PBEsol on HSE06 geometries run on wurtzite AlN (P63mc), Hf on Al's site next to Si on Al's site, charge +1, spin 1/2, about C1 symmetry, nucleus: Al with 4 N at 1.86 to 1.94 Å, 2.94 Å from the atom with the most spin (remark: sensitive to the k-mesh; the isotropic part lacks core polarization) finished: isotropic hyperfine parameter a for ²⁷Al = -0.14 MHz, ²⁷Al dipolar hyperfine coupling b (A_∥ = a_iso + 2b) = 3.00 MHz
HSE06 hybrid DFT run on sapphire (aluminum(III) oxide), Al-site Zr paired with a H interstitial, charge -2, spin 1, about C3 symmetry, nucleus: Al with 6 O at 1.81 to 1.99 Å, 3.64 Å from the atom with the most spin, mean of 3 alike (remark: the isotropic part lacks core polarization) finished: isotropic hyperfine parameter a for ²⁷Al = 10.4 MHz, ²⁷Al dipolar hyperfine coupling b (A_∥ = a_iso + 2b) = 0.56 MHz
HSE06 hybrid DFT run on diamond cubic Si (Fd-3m), Al on Si's site next to Te on Si's site, charge 0, spin 1/2, about C3v symmetry, nucleus: Al with 3 Si at 2.40 Å and 1 Te at 2.69 Å, part of the defect, 4.27 Å from the atom with the most spin (remark: the cell is far too small for this state; the isotropic part lacks core polarization) finished: isotropic hyperfine parameter a for ²⁷Al = 6.69 MHz, ²⁷Al dipolar hyperfine coupling b (A_∥ = a_iso + 2b) = 1.24 MHz
DD-PBE0 on HSE06 geometries run on hafnium zirconate (Pc), Hf-site Al paired with O-site N, polar orthorhombic phase, Hf and Zr in alternate (001) planes, charge +1, spin 1/2, on the O site with 2 Hf and 1 Zr at a mean 2.11 Å, about C1 symmetry, nucleus: Al with 4 O at 1.81 to 2.00 Å and 1 N at 1.93 Å, part of the defect, 1.93 Å from the atom with the most spin (remark: the isotropic part lacks core polarization) finished: isotropic hyperfine parameter a for ²⁷Al = -32.5 MHz, ²⁷Al dipolar hyperfine coupling b (A_∥ = a_iso + 2b) = 0.72 MHz
HSE06 hybrid DFT run on rutile tin(IV) oxide, Sn-site Al paired with Sn-site Al, charge 0, spin 1, about C1 symmetry, nucleus: Al with 6 O at 1.84 to 2.12 Å, part of the defect, 2.12 Å from the atom with the most spin (remark: the isotropic part lacks core polarization) finished: isotropic hyperfine parameter a for ²⁷Al = -12.7 MHz, ²⁷Al dipolar hyperfine coupling b (A_∥ = a_iso + 2b) = -0.43 MHz
r2SCAN on HSE06 geometries run on monoclinic hafnium(IV) oxide, Hf-site Al paired with O-site S, charge 0, spin 1/2, on the O site with 3 Hf at a mean 2.08 Å, about C1 symmetry, nucleus: Al with 4 O at 1.76 to 2.09 Å and 1 S at 2.25 Å, part of the defect, 2.25 Å from the atom with the most spin (remark: this charge is never the stable one; the isotropic part lacks core polarization) finished: isotropic hyperfine parameter a for ²⁷Al = -7.33 MHz, ²⁷Al dipolar hyperfine coupling b (A_∥ = a_iso + 2b) = 0.76 MHz